First-principles data

* MnCoNi2B4 [Pm]: PET-OMat-S (machine-learned potential) shear modulus (Hill average) 125.9 GPa, Young's modulus (Hill average) 325.2 GPa, Poisson's ratio (Hill average) 0.291, longitudinal speed of sound in a polycrystal 7.742 km/s, transverse speed of sound in a polycrystal 4.201 km/s, elastic Debye temperature 698.2 K
* RbAgC2 [P42/mmc]: PET-OMAD-S (machine-learned potential) shear modulus (Hill average) 11.70 GPa, Young's modulus (Hill average) 30.45 GPa, elastic constant C11 156.0 GPa, elastic constant C12 4.73 GPa, elastic constant C13 7.21 GPa, elastic constant C33 11.26 GPa
* HfSnPtTe6 [Cm]: MACE-MPA-0 (machine-learned potential) shear modulus (Hill average) 7.30 GPa, Young's modulus (Hill average) 18.64 GPa, Poisson's ratio (Hill average) 0.276, longitudinal speed of sound in a polycrystal 1.782 km/s, transverse speed of sound in a polycrystal 0.991 km/s, elastic Debye temperature 104.3 K
* CoPd3Ni4 [I4/mmm]: DFT (PBEsol) shear modulus (Hill average) 91.50 GPa, Young's modulus (Hill average) 240.4 GPa, elastic constant C11 296.2 GPa, elastic constant C12 170.6 GPa, elastic constant C13 180.1 GPa, elastic constant C33 282.3 GPa
* V12SnAs3 [Fm-3]: PET-MAD-S 1.6 (machine-learned potential) shear modulus (Hill average) 93.19 GPa, Young's modulus (Hill average) 239.5 GPa, elastic constant C11 352.4 GPa, elastic constant C12 102.1 GPa, elastic constant C44 76.39 GPa, Poisson's ratio (Hill average) 0.285
* SrSc2HfO6 [R-3]: DFT (PBEsol) shear modulus (Hill average) 69.57 GPa, Young's modulus (Hill average) 179.2 GPa, elastic constant C11 262.0 GPa, elastic constant C12 110.6 GPa, elastic constant C13 74.37 GPa
* PbFBr [Cmcm], initial space group P21/m: rVV10 shear modulus (Hill average) 9.40 GPa, Young's modulus (Hill average) 24.79 GPa, energy relative to the Cmcm structure 0.00 meV/atom, Poisson's ratio (Hill average) 0.319
* MgH12TeO9 [R3]: DFT (r2SCAN) shear modulus (Hill average) 14.17 GPa, Young's modulus (Hill average) 37.73 GPa, elastic constant C11 77.90 GPa, elastic constant C12 41.32 GPa, elastic constant C13 20.48 GPa
* Ba2Ca2Ag4BiSb3 [Cm]: PET-MAD-S 1.6 (machine-learned potential) shear modulus (Hill average) 25.88 GPa, Young's modulus (Hill average) 64.62 GPa, Poisson's ratio (Hill average) 0.249, longitudinal speed of sound in a polycrystal 3.446 km/s, transverse speed of sound in a polycrystal 1.992 km/s, elastic Debye temperature 214.6 K
* Cs2RbAsF6 [Fm-3m]: DFT (r2SCAN) shear modulus (Hill average) 13.65 GPa, Young's modulus (Hill average) 36.32 GPa, elastic constant C11 74.62 GPa, elastic constant C12 16.16 GPa, elastic constant C44 7.74 GPa
* Cs2CdGeO4 [I-4]: DFT (r2SCAN) shear modulus (Hill average) 18.21 GPa, Young's modulus (Hill average) 49.16 GPa, elastic constant C11 107.9 GPa, elastic constant C12 32.52 GPa, elastic constant C13 46.51 GPa
* CdZnS2 [P4/mmm]: PET-OMAD-S (machine-learned potential) shear modulus (Hill average) 40.92 GPa, Young's modulus (Hill average) 105.6 GPa, elastic constant C11 137.5 GPa, elastic constant C12 59.02 GPa, elastic constant C13 53.77 GPa, elastic constant C33 145.3 GPa
* Pt7Al [Fm-3m]: EAM (force field) shear modulus (Hill average) 61.67 GPa, Young's modulus (Hill average) 171.6 GPa, elastic constant C11 324.5 GPa, elastic constant C12 233.6 GPa, elastic constant C44 75.67 GPa, Poisson's ratio (Hill average) 0.392
* Li4SnS4 [I-42m]: PET-OMAD-S (machine-learned potential) shear modulus (Hill average) 11.45 GPa, Young's modulus (Hill average) 29.09 GPa, elastic constant C11 54.51 GPa, elastic constant C12 15.24 GPa, elastic constant C13 16.20 GPa, elastic constant C33 17.63 GPa
* K2NbRuO6 [Fm-3m]: MACE-MPA-0 (machine-learned potential) shear modulus (Hill average) 82.08 GPa, Young's modulus (Hill average) 209.7 GPa, elastic constant C11 308.7 GPa, elastic constant C12 80.84 GPa, elastic constant C44 65.76 GPa, Poisson's ratio (Hill average) 0.277
* Ag2TiS2Te [Cmc21]: MACE-MPA-0 (machine-learned potential) shear modulus (Hill average) 11.43 GPa, Young's modulus (Hill average) 30.73 GPa, Poisson's ratio (Hill average) 0.345, longitudinal speed of sound in a polycrystal 3.177 km/s, transverse speed of sound in a polycrystal 1.546 km/s, elastic Debye temperature 173.8 K
* Ag2ZnSiSSe3 [Cm]: MACE-MPA-0 (machine-learned potential) shear modulus (Hill average) 15.49 GPa, Young's modulus (Hill average) 42.07 GPa, Poisson's ratio (Hill average) 0.358, longitudinal speed of sound in a polycrystal 3.754 km/s, transverse speed of sound in a polycrystal 1.767 km/s, elastic Debye temperature 204.7 K
* FeCoNi4 [C2/m]: EAM (force field) shear modulus (Hill average) 70.97 GPa, Young's modulus (Hill average) 186.5 GPa, Poisson's ratio (Hill average) 0.314, longitudinal speed of sound in a polycrystal 5.466 km/s, transverse speed of sound in a polycrystal 2.847 km/s, elastic Debye temperature 425.8 K
* Ta4ZnTlC2 [P-6m2]: PET-OMAD-S (machine-learned potential) shear modulus (Hill average) 85.93 GPa, Young's modulus (Hill average) 221.1 GPa, elastic constant C11 278.5 GPa, elastic constant C12 107.1 GPa, elastic constant C13 128.4 GPa, elastic constant C33 268.8 GPa
* K2MgGeS4 [I-42m]: DFT (r2SCAN) shear modulus (Hill average) 17.45 GPa, Young's modulus (Hill average) 43.69 GPa, elastic constant C11 52.98 GPa, elastic constant C12 12.71 GPa, elastic constant C13 10.78 GPa
* NiPtAl12 [P-1]: PET-OMat-S (machine-learned potential) shear modulus (Hill average) 29.57 GPa, Young's modulus (Hill average) 80.26 GPa, Poisson's ratio (Hill average) 0.357, longitudinal speed of sound in a polycrystal 5.481 km/s, transverse speed of sound in a polycrystal 2.583 km/s, elastic Debye temperature 347.4 K
* SrClI [C2/m]: PBEsol+D3(BJ) shear modulus (Hill average) 8.61 GPa, Young's modulus (Hill average) 23.30 GPa, Poisson's ratio (Hill average) 0.353
* PdSn6 [P4/mmm]: SevenNet-l3i5 (machine-learned potential) (remark: doubtful: it relaxed to a cell whose proportions differ from the given one's by over 8%) shear modulus (Hill average) 4.43 GPa, Young's modulus (Hill average) 12.92 GPa, elastic constant C11 70.68 GPa, elastic constant C12 55.86 GPa, elastic constant C13 42.64 GPa, elastic constant C33 62.46 GPa
* Fr2HfCl6 [P-3m1]: PET-MAD-S 1.6 (machine-learned potential) shear modulus (Hill average) 6.81 GPa, Young's modulus (Hill average) 17.49 GPa, elastic constant C11 28.68 GPa, elastic constant C12 10.46 GPa, elastic constant C13 6.19 GPa, elastic constant C33 20.98 GPa
* ordered Hg0.5Cd0.5Se0.25Te0.75 [P3m1]: MACE-MPA-0 (machine-learned potential) shear modulus (Hill average) 12.18 GPa, Young's modulus (Hill average) 32.72 GPa, elastic constant C11 53.61 GPa, elastic constant C12 31.25 GPa, elastic constant C13 21.09 GPa, elastic constant C33 58.27 GPa
* Mn2B3 [P63/mmc]: HISS shear modulus (Hill average) 243.8 GPa, Young's modulus (Hill average) 591.6 GPa, elastic constant C11 570.2 GPa, elastic constant C12 222.9 GPa, elastic constant C13 178.2 GPa, elastic constant C33 821.4 GPa
* V4MoSi3 [I4/mcm]: SevenNet-l3i5 (machine-learned potential) shear modulus (Hill average) 64.26 GPa, Young's modulus (Hill average) 174.2 GPa, elastic constant C11 319.8 GPa, elastic constant C12 153.4 GPa, elastic constant C13 148.0 GPa, elastic constant C33 273.6 GPa
* Au4Mg3 [Immm]: SevenNet-l3i5 (machine-learned potential) shear modulus (Hill average) 15.59 GPa, Young's modulus (Hill average) 44.18 GPa, Poisson's ratio (Hill average) 0.417
* Pt2Ni3AgAl6 [Amm2]: PET-OMat-S (machine-learned potential) shear modulus (Hill average) 42.28 GPa, Young's modulus (Hill average) 116.0 GPa, Poisson's ratio (Hill average) 0.372, longitudinal speed of sound in a polycrystal 4.949 km/s, transverse speed of sound in a polycrystal 2.233 km/s, elastic Debye temperature 313.8 K
* PdAg2F5 [C2/m]: SevenNet-l3i5 (machine-learned potential) shear modulus (Hill average) 10.68 GPa, Young's modulus (Hill average) 29.55 GPa, Poisson's ratio (Hill average) 0.384, longitudinal speed of sound in a polycrystal 3.153 km/s, transverse speed of sound in a polycrystal 1.371 km/s, elastic Debye temperature 185.9 K
* ordered Cd0.2Hg0.8Se [I-4]: DFT-LDA shear modulus (Hill average) 14.60 GPa, Young's modulus (Hill average) 40.94 GPa, elastic constant C11 85.43 GPa, elastic constant C12 59.42 GPa, elastic constant C13 64.56 GPa, elastic constant C33 78.27 GPa
* Ti4RuFe3 [I4/mmm], I4/mmm-ordered, unlike-pair fraction 50%: PET-OMat-S (machine-learned potential) shear modulus (Hill average) 92.39 GPa, Young's modulus (Hill average) 237.2 GPa, highest zone-centre vibration of the computed cell 363.2 cm⁻¹, energy relative to the P4/mmm order 4.225 meV/atom, Poisson's ratio (Hill average) 0.284, longitudinal speed of sound in a polycrystal 6.549 km/s